Calculated properties

Crystal, Symmetry, System, Theory, Result
cubic AlY₃O, "Pm-3m, no. 221", "La atom occupying an Y lattice site, 1 out of 24", HSE06 hybrid DFT, density of electronic states g(E) within roughly 0.4 eV on either side of the Fermi level 0.500 states/eV per atom
Cu3Au-type Ir₃Ti, -, "Y atom occupying a Ti lattice site, 1 out of 8", DFT (PBEsol), density of electronic states g(E) within roughly 0.4 eV on either side of the Fermi level 0.769 states/eV per atom
hexagonal CrNi₁₂Ge₅, "P-62m, no. 189", dopants far apart, r2SCAN meta-GGA, density of electronic states g(E) within roughly 0.4 eV on either side of the Fermi level 0.659 states/eV per atom; near-EF spin polarization 11.94 %; total magnetization of the cell 8.516 μB; largest local spin magnetic moment μ_spin 3.041 μB; pair interaction energy (negative = attractive) 0.119 eV
monoclinic Pd₅Pt (010), "C2/m, no. 12", t_film = 16.5 Å, optB86b-vdW, density of electronic states g(E) within roughly 0.2 eV on either side of the Fermi level 2.229 states/eV per atom
monoclinic NbV₂TiO₈, "Pm, no. 6", -, AM05, density of electronic states g(E) within roughly 0.4 eV on either side of the Fermi level 0.404 states/eV per atom; near-EF spin polarization 75.12 %; largest local spin magnetic moment μ_spin 0.895 μB
tetragonal RuWV₄ (110), "P4/mmm, no. 123", t_film = 8.4 Å, DFT (PBEsol), specific surface energy 3.13 J/m2
CuSn2, -, "(001) film, about 12 Å thick, with Al for the outermost Sn", HSE12, calculated VBM–CBM gap 0.00 eV
GaAl4N2P3, I-4m2, "(100) surface, 7.2 Å film", HISS, calculated VBM–CBM gap 1.64 eV